First-principles data

InPaGe2O8 (I-4m2) by DFT-r2SCAN → energy separation ΔE to the next valence band 0.02 eV
C7H15B10CoS2 (P-1) by r2SCAN+rVV10 → electron density-of-states effective mass 12 mₑ, 300 K effective density of conduction-band states NC 9.8e+20 cm⁻³, splitting between the lowest CB and the next like-spin CB 0.08 eV, spin splitting between the conduction band edges 0.32 eV, density of states effective mass of holes 12 mₑ, valence band effective density of states Nv at 300 K 1.1e+21 cm⁻³
cubic CrIn3F6 (Fm-3m) by r2SCAN+U → avg. Bader charge (In) 0.95 e, avg. Bader charge (Cr) 2.02 e, avg. Bader charge (F) -0.81 e
orthorhombic FeMnMg14O16 (Pmmm) by r2SCAN+U → avg. Bader charge (Mg) 1.74 e, avg. Bader charge (Mn) 1.47 e, avg. Bader charge (Fe) 1.39 e, avg. Bader charge (O) -1.70 e
CuNi2F6 (P42/mnm) by r2SCAN+U (remark: elastically unstable) → mass per unit volume 4.90 g/cm^3
BaCr2Nb2O11 (C2) by r2SCAN+U → single-crystal elastic constant C44 35.6 GPa, single-crystal elastic constant C55 34.5 GPa, single-crystal elastic constant C66 34.2 GPa, single-crystal elastic constant C15 1.8 GPa, single-crystal elastic constant C25 7.6 GPa, single-crystal elastic constant C35 1.8 GPa
rhombohedral InLi2IO6 (R3) by r2SCAN shifted to the HSE06 gap → static index of refraction (electronic only) 1.91, electronic contribution to the dielectric constant 3.66, refractive index n (λ = 589 nm) 1.95, birefringence in the long-wavelength limit 0.005, optical birefringence at 589 nm 0.009, Abbe no. 30
TiCo4Ir (F-43m) by DFT-r2SCAN → bulk modulus 228 GPa
monoclinic C12H22Br2 (C2/c) by r2SCAN+rVV10 shifted to the HSE06 gap → real part of the refractive index for E ∥ b at 589 nm 1.68, RI at 589 nm (18° from the c axis) 1.71, n(589 nm) at 22° from the a axis 1.99
orthorhombic VTiCsF6 (Imma) by r2SCAN+U → VBM offset between the two spin channels 5.37 eV, energy separation between the spin-up and spin-down conduction band minima 0.71 eV
monoclinic ReCsCl6 (C2/c) by r2SCAN+rVV10 → Fermi-level density of states g(EF) in the presence of SOC 0.42 per eV per atom
tetragonal Bi2SnPd6 (I4mm) by DFT-r2SCAN → interband contribution to ε2 at 0.5 eV 92, interband contribution to ε2 at 0.75 eV 64, interband contribution to ε2 at 1 eV 49, interband contribution to ε2 at 1.25 eV 49, interband contribution to ε2 at 1.5 eV 36, interband contribution to ε2 at 2 eV 21
orthorhombic SnCuYS3 (Cmcm) by DFT-r2SCAN → energy separation ΔE to the next valence band 0.07 eV
cubic BiCa6O8 (Fm-3m) by DFT-r2SCAN → Ca 3d contribution to N(EF) in states per eV per Ca atom 0.032, Bi 6s contribution to N(EF) in states per eV per Bi atom 0.81, Bi 6p contribution to N(EF) in states per eV per Bi atom 0.002, O 2p contribution to N(EF) in states per eV per O atom 0.25
monoclinic Au2Pd6Sb (C2/m) by DFT-r2SCAN → avg. Bader charge (Pd) -0.05 e, avg. Bader charge (Au) -0.22 e, avg. Bader charge (Sb) 0.73 e
triclinic WHCl6 (P-1) by r2SCAN+U+rVV10 → V/N 23 Å³ per atom
tetragonal CuPt2Rh (I4/mmm) by DFT-r2SCAN → enthalpy of formation -0.1 eV atom⁻¹
orthorhombic Zn2CuZr (Cmcm) by DFT-r2SCAN → R(450 nm) 56 %, R(550 nm) 58 %, R(633 nm) 55 %, R(650 nm) 55 %
tetragonal PtNbHf2 (P4/mmm) by DFT-r2SCAN → dNN(Hf–Pt) 2.88 Å, dNN(Hf–Nb) 2.92 Å
cubic SnPtMgLi (F-43m) by DFT-r2SCAN (remark: metallic, and in good metals electrons carry most of the heat) → electronic thermal conductivity LσT at 300 K (Wiedemann–Franz) 82 W m⁻¹ K⁻¹, K/G 2.20, speed of sound (longitudinal) 4.29 km/s, shear sound velocity 2.28 km/s, average acoustic velocity 2.55 km/s, θ_Debye 297 K, theoretical minimum κL 0.75 W m⁻¹ K⁻¹
orthorhombic NbTe2 (Fmm2) by r2SCAN+rVV10 → Js 0.12 T, spin polarization at EF -39 %
tetragonal PdCo9V2 (P4/mmm) by DFT-r2SCAN → wavelength of the dip in R(λ) 490 nm, R at the reflectance dip 61 %
La2ScHfP4 (P2/m) by DFT-r2SCAN → single-crystal elastic constant C46 22.6 GPa
trigonal Zn2KCsSb2 (P-3m1) by r2SCAN+rVV10 shifted to the HSE06 gap → computed onset–gap separation (E_onset − E_gap) 0.04 eV, direct absorption onset at α = 10 μm⁻¹ 1.59 eV, ideal solar conversion efficiency of a 0.5 micron thick PV cell without phonon-assisted absorption 31.8 %
LiPbMoF6 (P-31c) by r2SCAN+U → electron mass m* in the basal (ab) plane 1.1 mₑ, electron effective mass me* along the c direction 0.98 mₑ
LaNiRhGaP (P4/nmm) by DFT-r2SCAN → enthalpy of formation -1.0 eV atom⁻¹
monoclinic In5Zn (C2/m) by DFT-r2SCAN → Zn 3d contribution to N(EF) in states per eV per Zn atom 0.006, In 5s contribution to N(EF) in states per eV per In atom 0.13, In 5p contribution to N(EF) in states per eV per In atom 0.32
tetragonal IrRb2Br2F4 (I4/mmm) by DFT-r2SCAN → average electron effective mass 44.00 mₑ
triclinic Ru3Sr2O10 (P-1) by DFT-r2SCAN → magnetic moment 0.0 Bohr magnetons per atom
tetragonal Sn3AlAg12 (P4/mmm) by DFT-r2SCAN → Fermi-level density of states g(EF) in the presence of SOC 0.29 per eV per atom
tetragonal W2V2TaSi10 (I4/mmm) by DFT-r2SCAN → Fermi-level density of states g(EF) in the presence of SOC 0.25 per eV per atom, cohesive energy per atom with spin-orbit coupling (SOC) 5.58 eV atom⁻¹
Ag2TiV2S6 (C2/m) by DFT-r2SCAN → V/N 21 Å³ per atom